Calculated properties

DFT (r2SCAN) gives La$_{4}$AgCu$_{3}$O$_{4}$Se$_{4}$ (space group P$\bar{4}$2m, no. 111) a ρ$_{calc}$ of 6.87 g/cm³, an energy above the lowest-energy combination of other phases of 14 meV atom⁻¹ and a cohesive energy E$_{c}$ of 5.44 eV atom⁻¹.
r2SCAN+U gives β-Cu$_{3}$Fe$_{4}$V$_{6}$O$_{24}$ a ρ$_{calc}$ of 3.99 g/cm³ and an energy above the lowest-energy combination of other phases of -2 meV atom⁻¹. Experiment gives Cu3Fe4V6O24 (lyonsite, Pnma) a density of 4.215 g/cm³ (single crystal, calculated from X-ray cell).